DFT results

[DFT (r2SCAN)] Al1 Ir1 in #221, 1/2[1-11](110) slip, biaxially stretched by 2% in the plane (remark: not checked against measurements; the energy rises all the way to the end): unstable stacking fault energy (relaxed only along the normal) = 1612 mJ/m², fraction of the slip at the energy's maximum (relaxed only along the normal) = 1
[DFT (r2SCAN)] GaP in F-43m, slip by 1/6[11-2] on (111), in the glide set, under 3% tensile strain along the plane's normal, counting the work against that constant stress (remark: not checked against measurements): unstable stacking fault energy (relaxed only along the normal) = 1322 mJ/m², fraction of the slip at the energy's maximum (relaxed only along the normal) = 0.5, greatest restoring stress (relaxed only along the normal) = 19.64 GPa, fault energy after the whole slip (relaxed only along the normal) = 31.7 mJ/m²
[LDA on r2SCAN geometries] gold in #225, 1/2[1-10](111) slip (remark: not checked against measurements): unstable stacking fault energy (relaxed only along the normal) = 299 mJ/m²
[LDA on r2SCAN geometries] titanium nitride in #225, 1/2[1-10](111) slip (remark: not checked against measurements): unstable stacking fault energy (relaxed only along the normal) = 2689 mJ/m²
[DFT (r2SCAN)] HfN in Fm-3m, slip by 1/2[110] on (001) (remark: not checked against measurements): unstable stacking fault energy (relaxed only along the normal) = 2548 mJ/m², fraction of the slip at the energy's maximum (relaxed only along the normal) = 0.5, greatest restoring stress (relaxed only along the normal) = 31.93 GPa
[PBEsol on r2SCAN geometries] zinc sulphide in #216, 1/2[1-10](111) slip, shuffle set, 2% biaxial compressive strain in the slip plane (remark: not checked against measurements): unstable stacking fault energy (also relaxed sideways) = 778 mJ/m²
[LDA on r2SCAN geometries] gallium nitride in #216, 1/6[11-2](111) slip, glide-type plane, not shuffle (remark: not checked against measurements): unstable stacking fault energy (relaxed only along the normal) = 1895 mJ/m², fault energy after the whole slip (relaxed only along the normal) = -44.5 mJ/m²
[LDA on r2SCAN geometries] zinc selenide in #216, 1/6[11-2](111) slip, glide-set plane, stretched 3% along the slip-plane normal, with the work term of that constant normal stress included in the energy (remark: not checked against measurements): unstable stacking fault energy (relaxed only along the normal) = 726 mJ/m², fault energy after the whole slip (relaxed only along the normal) = 16.1 mJ/m²
[HSE06 on r2SCAN geometries] boron nitride in #216, 1/6[11-2](111) slip, glide set, n = 2×10²⁰ cm⁻³ (remark: not checked against measurements): unstable stacking fault energy (relaxed only along the normal) = 3662 mJ/m², fault energy after the whole slip (relaxed only along the normal) = 219 mJ/m²
[DFT (r2SCAN)] cadmium telluride in #216, 1/2[1-10](111) slip, shuffle set, p = 2×10²⁰ cm⁻³ (remark: not checked against measurements): unstable stacking fault energy (relaxed only along the normal) = 478 mJ/m², fraction of the slip at the energy's maximum (relaxed only along the normal) = 0.5, greatest restoring stress (relaxed only along the normal) = 3.54 GPa
[HSE06 on r2SCAN geometries] silicon in #194, 1/3[1-100](0001) slip, glide-type plane, not shuffle (remark: not checked against measurements): unstable stacking fault energy (relaxed only along the normal) = 1986 mJ/m², fault energy after the whole slip (relaxed only along the normal) = -42.6 mJ/m²
[PBEsol on r2SCAN geometries] RuAl in Pm-3m, slip by [001] on (100) (remark: not checked against measurements): unstable stacking fault energy (relaxed only along the normal) = 2024 mJ/m²
[LDA on r2SCAN geometries] silicon carbide in #186, 1/3[-1100](0001) slip, 4H stacking, cut between the closely spaced atomic planes (glide set), biaxially compressed by 2% in the plane (remark: not checked against measurements): unstable stacking fault energy (relaxed only along the normal) = 3409 mJ/m², fault energy after the whole slip (relaxed only along the normal) = 21.1 mJ/m²
[RPBE on r2SCAN geometries] molybdenum disilicide in #139, shear displacement by [100] across the (011) plane, cut at d = 0.98 Å, in-plane biaxial strain ε_∥ = −2% (tension positive) (remark: not checked against measurements): unstable stacking fault energy (relaxed only along the normal) = 1992 mJ/m²
[DFT (r2SCAN)] zinc telluride in #216, 1/2[1-10](111) slip, on the shuffle plane, electron density n_e = 2×10²⁰ /cm³ (free carriers) (remark: not checked against measurements): unstable stacking fault energy (also relaxed sideways) = 632 mJ/m², fraction of the slip at the energy's maximum (also relaxed sideways) = 0.5
[PBEsol on r2SCAN geometries] carbon in #227, 1/6[11-2](111) slip, slip between the narrowly spaced planes (glide set), biaxial in-plane strain of −2% (remark: not checked against measurements): unstable stacking fault energy (relaxed only along the normal) = 6223 mJ/m², fault energy after the whole slip (relaxed only along the normal) = 133 mJ/m²
[DFT (r2SCAN)] cobalt disilicide in #225, 1/2[1-10](110) slip, interplanar spacing 1.88 Å at the slip plane (remark: not checked against measurements): unstable stacking fault energy (also relaxed sideways) = 1248 mJ/m², fraction of the slip at the energy's maximum (also relaxed sideways) = 0.5